Computed values

crystal & case & theory & remark & result \\
\hline
amorphous HfO2 with 6.7 OH per nm² & tricarbonyl(trimethylenemethane)ruthenium adsorbed on a full inhibitor layer of 3-hexyne (bound by hexyne + H* → C6H11*; 2.5 per nm²), less one molecule per cell,, 1.19 nm² cell, gas at 10 Pa & transition-state theory on optB88-vdW//r2SCAN+rVV10 & not checked against measurements; one patch of a glass that a learned potential made; with estimated vibrations & log10(equilibrium coverage) of the molecularly adsorbed species at 250 °C, as a fraction of sites and with reactions neglected -4.8 \\
a-Al2O3 with an OH site density of 7.2 sites/nm² & isopropoxodimethylaluminium adsorbed on a full inhibitor layer of aniline (bound by aniline + OH* → C6H6N* + H2O; 4.5 per nm²), 1.11 nm² periodic slab, gas held at 10 Pa & transition-state theory on HSE06-D3(BJ)//r2SCAN+rVV10 & not checked against measurements; one patch of a glass that a learned potential made; the slab has a lower form; with estimated vibrations & log10(equilibrium coverage) of the molecularly adsorbed species at 250 °C, as a fraction of sites and with reactions neglected -9.0 \\
a-TiO2 with an OH site density of 4.1 sites/nm² & tricarbonyl(trimethylenemethane)ruthenium adsorbed on a full inhibitor layer of acetic acid (bound by AcOH + OH* → C2H3O2* + H2O; 4.1 per nm²), less one molecule per cell,, 1.46 nm² periodic slab, gas held at 10 Pa & transition-state theory on ωB97M-V//r2SCAN+rVV10 & not checked against measurements; one patch of a glass that a learned potential made; with estimated vibrations & log10(equilibrium coverage) of the molecularly adsorbed species at 250 °C, as a fraction of sites and with reactions neglected -6.5 \\
clean Mo(110) surface & (diisopropylamino)silane adsorbed on a full inhibitor layer of butanethiol (bound by BuSH → C4H9S* + ½ H2; 5.9 per nm²), 1.54 nm² periodic slab, gas held at 10 Pa & transition-state theory on r2SCAN+rVV10 & not checked against measurements; with estimated vibrations & log10(equilibrium coverage) of the molecularly adsorbed species at 250 °C, as a fraction of sites and with reactions neglected -10.5 \\
hydroxylated m-ZrO2(-111) slab carrying 4.5 bridging OH per nm² & MoO2Cl2 adsorbed on a full inhibitor layer of trimethoxy(propyl)silane (bound by Si(nPr)(OMe)3 + H* → SiC5H13O2* + CH4O; 2.3 per nm²), 1.33 nm² periodic slab, gas held at 10 Pa & transition-state theory on r2SCAN+rVV10 & not checked against measurements; with estimated vibrations & log10(equilibrium coverage) of the molecularly adsorbed species at 400 °C, as a fraction of sites and with reactions neglected -10.6 \\
a-SiO2 with an OH site density of 4.1 sites/nm² & (cyclopentadienyl)tris(dimethylamido)hafnium adsorbed on a full inhibitor layer of pivalic acid (bound by tBuCOOH + OH* → C5H9O2* + H2O; 2.8 per nm²), 1.45 nm² periodic slab, gas held at 10 Pa & transition-state theory on r2SCAN+rVV10 & not checked against measurements; one patch of a glass that a learned potential made; the slab has a lower form; with estimated vibrations & log10(equilibrium coverage) of the molecularly adsorbed species at 250 °C, as a fraction of sites and with reactions neglected -7.5 \\
clean TiN(100) surface & tetrakis(dimethylamido)molybdenum adsorbed on a full inhibitor layer of acetylacetone (enol) (bound by Hacac → C5H7O2* + ½ H2; 3.4 per nm²), less one molecule per cell,, 1.78 nm² periodic slab, gas held at 10 Pa & transition-state theory on optB88-vdW//r2SCAN+rVV10 & not checked against measurements; with estimated vibrations & log10(equilibrium coverage) of the molecularly adsorbed species at 250 °C, as a fraction of sites and with reactions neglected -7.6 \\
clean Pt(111) surface & MoCl5 adsorbed on a full inhibitor layer of trimethoxy(propyl)silane (bound by Si(nPr)(OMe)3 → SiC6H15O3* + ½ H2; 1.8 per nm²), 1.67 nm² periodic slab, gas held at 10 Pa & transition-state theory on optB88-vdW//r2SCAN+rVV10 & not checked against measurements; it binds more strongly between the inhibitors; the adsorbed precursor is ionized, so this holds only at about one per cell; with estimated vibrations & log10(equilibrium coverage) of the molecularly adsorbed species at 400 °C, as a fraction of sites and with reactions neglected -3.7 \\
amorphous Si3N4 film surface with NH2 and NH site densities of 4.3 and 4.3 nm⁻², respectively & 1,3-dimethylimidazol-2-ylidene adsorbed, 1.16 nm² periodic slab, gas held at 10 Pa & transition-state theory on HSE06-D3(BJ)//r2SCAN+rVV10 & not checked against measurements; one patch of a glass that a learned potential made; the slab has a lower form & log10(equilibrium coverage) of the molecularly adsorbed species at 250 °C, as a fraction of sites and with reactions neglected -3.3 \\
bare W(110) & tricarbonyl(trimethylenemethane)ruthenium adsorbed on a full inhibitor layer of 3-hexyne (bound by hexyne → C6H9* + ½ H2; 3.4 per nm²), less one molecule per cell,, 1.48 nm² cell, gas at 10 Pa & transition-state theory on r2SCAN+rVV10 & not checked against measurements; with estimated vibrations & log10(equilibrium coverage) of the molecularly adsorbed species at 250 °C, as a fraction of sites and with reactions neglected -3.7 \\
clean Cu(111) surface & MoO2Br2 adsorbed, 0.88 nm² periodic slab, gas held at 10 Pa & transition-state theory on r2SCAN+rVV10 & - & log10(equilibrium coverage) of the molecularly adsorbed species at 250 °C, as a fraction of sites and with reactions neglected 0.0 \\
Si(100)-(2×1):H with one H per dimer atom & bis(ethylcyclopentadienyl)ruthenium adsorbed on a full inhibitor layer of butylphosphonic acid (bound by BuPO3H2 + H* → PC4H10O3* + H2; 5.1 per nm²), 1.18 nm² periodic slab, gas held at 10 Pa & transition-state theory on HSE06-D3(BJ)//r2SCAN+rVV10 & not checked against measurements; with estimated vibrations & log10(equilibrium coverage) of the molecularly adsorbed species at 250 °C, as a fraction of sites and with reactions neglected -9.4 \\
clean Ru(0001) surface & tris(tert-butoxy)(hydroxy)silane adsorbed, 1.01 nm² periodic slab, gas held at 10 Pa & transition-state theory on optB88-vdW//r2SCAN+rVV10 & not checked against measurements; crowded by its periodic images & log10(equilibrium coverage) of the molecularly adsorbed species at 250 °C, as a fraction of sites and with reactions neglected 0.0 \\
bare C54-TiSi2(001) & MoO2Cl2 adsorbed on a full inhibitor layer of (dimethylamino)trimethylsilane (bound by SiMe3(NMe2) → SiC3H9* + C2H6N*; 1.3 per nm²), 1.57 nm² cell, gas at 10 Pa & transition-state theory on optB88-vdW//r2SCAN+rVV10 & not checked against measurements; the slab has a lower form; with estimated vibrations & log10(equilibrium coverage) of the molecularly adsorbed species at 400 °C, as a fraction of sites and with reactions neglected 0.0 \\
amorphous RuO2 film on Ru(0001) bearing 3.8 OH/nm² (model of the native oxide on Ru) & HfCl4 adsorbed on a full inhibitor layer of bis(dimethylamino)dimethylsilane (bound by SiMe2(NMe2)2 + H* → SiC4H12N* + C2H7N; 1.9 per nm²), 1.57 nm² periodic slab, gas held at 10 Pa & transition-state theory on optB88-vdW//r2SCAN+rVV10 & not checked against measurements; its electronic state is in doubt; one patch of a glass that a learned potential made; with estimated vibrations & log10(equilibrium coverage) of the molecularly adsorbed species at 250 °C, as a fraction of sites and with reactions neglected -8.9 \\
amorphous Si2N2O functionalized with NH2 at 1.7/nm², OH at 3.4/nm² and NH at 3.4/nm² & PCl3 adsorbed, 1.18 nm² periodic slab, gas held at 10 Pa & transition-state theory on ωB97M-V//r2SCAN+rVV10 & not checked against measurements; one patch of a glass that a learned potential made; the slab has a lower form & log10(equilibrium coverage) of the molecularly adsorbed species at 250 °C, as a fraction of sites and with reactions neglected -7.4 \\
amorphous MoO3 with an OH density of 4.1 nm⁻², as a model of native Mo oxide & tricarbonyl(cycloheptatriene)molybdenum adsorbed, 1.46 nm² periodic slab, gas held at 10 Pa & transition-state theory on rev-vdW-DF2//r2SCAN+rVV10 & not checked against measurements; an electron probably moves on adsorption; one patch of a glass that a learned potential made & log10(equilibrium coverage) of the molecularly adsorbed species at 250 °C, as a fraction of sites and with reactions neglected -5.6 \\
a-Ta2O5 with an OH site density of 4.7 sites/nm² & tricarbonyl(trimethylenemethane)ruthenium adsorbed on a full inhibitor layer of ethanol (bound by EtOH + OH* → C2H5O* + H2O; 4.7 per nm²), 1.27 nm² periodic slab, gas held at 10 Pa & transition-state theory on ωB97M-V//r2SCAN+rVV10 & not checked against measurements; one patch of a glass that a learned potential made; the slab has a lower form; with estimated vibrations & log10(equilibrium coverage) of the molecularly adsorbed species at 250 °C, as a fraction of sites and with reactions neglected -8.9 \\
AlN(0001) fully covered by NH2 and NH3 in a 3:1 ratio, one per top Al site & tricarbonyl(1,3-cyclohexadiene)ruthenium adsorbed, 1.00 nm² periodic slab, gas held at 10 Pa & transition-state theory on ωB97M-V//r2SCAN+rVV10 & not checked against measurements; the polar slab has an unscreened field & log10(equilibrium coverage) of the molecularly adsorbed species at 250 °C, as a fraction of sites and with reactions neglected -8.0 \\
w-CoO(0001) with a bridging OH density of 5.7 × 10¹⁴ cm⁻² (Co native oxide model) & Mo(CO)6 adsorbed, 1.40 nm² periodic slab, gas held at 10 Pa & transition-state theory on r2SCAN+rVV10 & not checked against measurements & log10(equilibrium coverage) of the molecularly adsorbed species at 250 °C, as a fraction of sites and with reactions neglected -7.5 \\